At the ωB97X-D3(BJ) level, gaseous Sn(tBu)(NMe2)3⁻ (doublet, anion of: (tert-butyl)tris(dimethylamido)tin) shows a Hirshfeld charge on Sn of 0.42 e, a Hirshfeld charge of the tBu ligand of -0.28 e, a Hirshfeld fragment charge of each dimethylamide ligand of -0.38 e, a Hirshfeld spin population on the Sn atom of 0.42, a Hirshfeld spin population on the tert-butyl ligand of 0.08 and a Hirshfeld spin population per dimethylamido ligand (lowest value) of 0.01.
At the r²SCAN+rVV10 with PBEsol's Born charges and ε∞ level, perovskite SrTiO3 with 1 Ga for Ti and 1 Ta for Ti in 8 formula units (lowest arrangement found, stress-free, space group R3, pseudocubic axes a ≤ b ≤ c, single domain at 0 K and fixed strain) (remark: this method missed its lab check; functionals disagree over twofold along one direction; functionals disagree on whether it's polar; the cell is polar, so this may be a frozen ferroelectric's response; omits the quantum motion that keeps real SrTiO3 non-polar) shows an isotropic average of the static dielectric tensor of 256, a static k-value in the a direction of 256, a b-axis static dielectric constant of 256 and a static ε_r along c of 256.
At the rev-vdW-DF2//r²SCAN+rVV10 level, the reaction nPrCOOH → C4H7O2* + H* (by O-H scission; nPrCOOH = butanoic acid) on OH-terminated amorphous HfO2 (6.7 OH nm⁻²) (cell footprint 1.19 nm²) (remark: not checked against measurements; one patch of a glass that a learned potential made; other bonds change too) shows a final-state energy with products adsorbed, relative to reactants at infinite separation of -1.45 eV.
According to LAK with a full core hole on r²SCAN geometries, an O atom (of a hydroxyl; neighbours In at 2.16 Å (which has 6 O), In at 2.31 Å (6 O); H at 0.969 Å; 0.97 Å from the defect) at interstitial H (charge +1; as a hydroxyl; nearest metals In at 2.6 Å, In at 2.7 Å, Zn at 2.7 Å, Zn at 2.8 Å and Zn at 3.0 Å) in amorphous phase of In-Ga-Zn-O with 2:1:2 cation stoichiometry (remark: such values missed their lab check; a learned potential made the glass) has an O K-edge absorption onset shift relative to the same atom without the defect of 1.59 eV and a centre-of-gravity shift of the O K-edge absorption spectrum with respect to the same atom in the defect-free cell of 0.72 eV.
According to r²SCAN-D4//ωB97X-D3(BJ), the gas-phase electron-impact dissociative ionization NbF3 + e⁻ → F⁺ + NbF2 + 2e⁻ (remark: not checked against measurements; a ground state's spin is unsure) has a 0 K thermochemical threshold energy of 23.27 eV.
According to r²SCAN+rVV10, perovskite BaTiO3:Y,F (1 Y_Ti + 1 F_O per 8 f.u.) (stress-free P1 structure, lowest-energy arrangement identified) (remark: not checked against measurements) has an effective coordination number (ECN) of titanium of 4.7, a maximum Ti displacement from the ideal position of 0.22 Å, an average distance from Y to its bonded neighbors of 2.207 Å, a smallest nearest-neighbor distance around Y of 2.195 Å, an effective coordination number (ECN) of yttrium of 6 and a maximum Y displacement from the ideal position of 0.04 Å.
According to HSE06 on r²SCAN+rVV10 geometries, a free-standing Hf0.5Zr0.5O2 slab (parent phase: non-polar orthorhombic Pbcn, orientation: (100), cation layers: 8) (clean slab, Hf and Zr on alternating planes, indexed to a 4.9 × 5.7 × 5.2 Å bulk cell) (remark: not checked against measurements) has a surface energy (mean of both faces) of 1.88 J m-2, a total energy relative to the bulk m-phase (P21/c) of 518.9 meV per cation, an energy of the uncleaved crystal above the bulk monoclinic phase (space group P21/c) of 84.1 meV per cation and a vacuum-level difference ΔE_vac between the two sides (absolute value) of 0.00 eV.
According to HSE06-D3//r²SCAN+rVV10, MeSH adsorbed on hydroxylated α-Al2O3(0001), with 15.3 bridging OH per nm² (intact molecule, surface coverage 0.73 nm^-2) (remark: not checked against measurements) has an adsorption energy E_ads (negative = exothermic) of -0.54 eV.